Simulation summary

| compound | functional | energy relative to the starting structure [eV] |
|---|---|---|
| Si: silicon with 1 B added and 2 Si removed, structure 1751ce | PBEsol | -2.78 |
| MoSe2: monolayer MoSe2 with 3 O and 1 H added, and 1 Se removed, structure 7f1f72 | PBEsol | -3.67 |
| HfO2: monoclinic HfO2 with 1 N and 1 H added, structure 694cde | PBEsol | -0.18 |
| SiO2: α-quartz with 1 C, 2 O and 1 H added, and 1 Si removed, in charge state +1, structure 43ee50 | PBEsol | -1.16 |